Within r2SCAN+rVV10, Nb₂NiTe₅ (niobium nickel telluride) (#63) is found to have a R at λ = 450 nm of 35 %, a R at λ = 550 nm of 45 %, a R at λ = 633 nm of 45 % and a R at λ = 650 nm of 44 %. AgIn3Bi (P21/m) was studied in r2SCAN+rVV10, where its R at λ = 450 nm equals 80 %, its R at λ = 550 nm equals 79 %, its R at λ = 633 nm equals 78 % and its R at λ = 650 nm equals 78 %. AgAuF₂ (silver gold fluoride) (#166) was studied in r²SCAN, where its R at λ = 450 nm equals 26 %, its R at λ = 550 nm equals 21 %, its R at λ = 633 nm equals 19 % and its R at λ = 650 nm equals 19 %. intermetallic Sc₄AuAl₁₂ (#229) was studied in r²SCAN, where its R at λ = 450 nm equals 55 %, its R at λ = 550 nm equals 65 %, its R at λ = 633 nm equals 65 % and its R at λ = 650 nm equals 64 %. Sc₃Mg₃CuGe₂ (scandium magnesium copper germanide) (#189) was studied in r²SCAN, where its R at λ = 450 nm equals 55 %, its R at λ = 550 nm equals 57 %, its R at λ = 633 nm equals 55 % and its R at λ = 650 nm equals 55 %. Within r²SCAN, intermetallic Nb₄AuAl (#65) is found to have a R at λ = 450 nm of 52 %, a R at λ = 550 nm of 54 %, a R at λ = 633 nm of 60 % and a R at λ = 650 nm of 61 %. Within r²SCAN, intermetallic Li₂In (#63) is found to have a R at λ = 450 nm of 47 %, a R at λ = 550 nm of 44 %, a R at λ = 633 nm of 50 % and a R at λ = 650 nm of 50 %. Within r²SCAN, intermetallic YAu₂Ga₂ (#129) is found to have a R at λ = 450 nm of 45 %, a R at λ = 550 nm of 55 %, a R at λ = 633 nm of 60 % and a R at λ = 650 nm of 62 %. Within r²SCAN, intermetallic La₂Au₄Al₃Sn (#115) is found to have a R at λ = 450 nm of 47 %, a R at λ = 550 nm of 58 %, a R at λ = 633 nm of 55 % and a R at λ = 650 nm of 55 %. SrLaSeS (#160) was studied in r2SCAN+rVV10, where its R at λ = 450 nm equals 9 %, its R at λ = 550 nm equals 12 %, its R at λ = 633 nm equals 16 % and its R at λ = 650 nm equals 14 %. intermetallic MoFeRhPt (#119) was studied in r²SCAN, where its R at λ = 450 nm equals 62 %, its R at λ = 550 nm equals 61 %, its R at λ = 633 nm equals 61 % and its R at λ = 650 nm equals 61 %. Cu7Ag (Cmmm) was studied in r²SCAN, where its R at λ = 450 nm equals 57 %, its R at λ = 550 nm equals 67 %, its R at λ = 633 nm equals 73 % and its R at λ = 650 nm equals 75 %. intermetallic Mg₅Pt₂Ga₅ (#12) was studied in r²SCAN, where its R at λ = 450 nm equals 65 %, its R at λ = 550 nm equals 67 %, its R at λ = 633 nm equals 69 % and its R at λ = 650 nm equals 69 %. Within r²SCAN, intermetallic RuCuZn₂ (#225) is found to have a R at λ = 450 nm of 48 %, a R at λ = 550 nm of 48 %, a R at λ = 633 nm of 53 % and a R at λ = 650 nm of 55 %. Within r²SCAN, Co₂NiSb₆ (cobalt nickel antimonide) (#162) is found to have a R at λ = 450 nm of 63 %, a R at λ = 550 nm of 62 %, a R at λ = 633 nm of 63 % and a R at λ = 650 nm of 63 %. Within r²SCAN, Nb₃O (niobium oxide) (#167) is found to have a R at λ = 450 nm of 54 %, a R at λ = 550 nm of 56 %, a R at λ = 633 nm of 58 % and a R at λ = 650 nm of 57 %.